[HSE12s+SOC] tetragonal AuCa2Sr (space group P4mm, no. 99): density of states within about 0.2 eV of the Fermi energy = 0.740 states/eV per atom, avg. Fermi velocity vF = 4.208 10⁵ m/s
[PET-MAD-S 1.6 (machine-learned potential)] A15 IrNb3, Pd_{Nb} center, 1 in 24: substitution energy = 0.19 eV
[HSE] cubic RhIrMnHf (110) surface (space group F-43m, no. 216), 8.9 Å film (remark: doubtful: it includes the strain energy of another functional's geometry): surface formation energy = 2.22 J m-2
[GGA-PBEsol] orthorhombic CoMoGe4 (space group Pmc2_1, no. 26), Mo_{i}^0 center, 24-atom cell: density of states within about 0.4 eV of the Fermi energy = 0.420 states/eV per atom
[GGA-PBEsol] tetragonal AlPdMg5 (space group P4/mmm, no. 123), Pd_{Al}^0 center, 56-atom cell, from the pure elements (remark: doubtful): defect formation enthalpy ΔHf = -1.25 eV
[SevenNet-0 (machine-learned potential)] Ag3PSe4 (space group P-43n), neutral O interstitial, 32-atom cell, from the pure elements: defect formation enthalpy ΔHf = 0.78 eV
[GGA-PBEsol] orthorhombic InLiK2As2 (110) surface (space group Cmce, no. 64), 4.9 Å film: electron affinity = 2.71 eV
[r²SCAN] TiTa5Pt2 (space group P-4m2): density of states within about 0.4 eV of the Fermi energy = 0.757 states/eV per atom, G_VRH = 115.0 GPa, VRH Young's modulus = 296.0 GPa, elastic constant C11 = 456.4 GPa, elastic constant C12 = 122.3 GPa, elastic constant C13 = 120.7 GPa
[r²SCAN] Co2NiAg (space group I4/mmm): net magnetization = 1.13 μB per atom
[r2SCAN+rVV10] triclinic K2MgH4Cr2O10 (space group P-1, no. 2), Cl_{O} center (site 2 of 5), 1 in 20: total magnetization of the cell = 1 μ_B, highest spin moment of any atom = 0.752 μ_B
[r2SCAN+D4] AgCd2GaSe4 (space group Cm), (010) surface, 6.3 Å film: IP = 5.61 eV
[r2SCAN+SOC] tetragonal La4Mg3Ge (110) surface (space group P4/mmm, no. 123), 11.1 Å film: density of states within about 0.2 eV of the Fermi energy = 0.840 states/eV per atom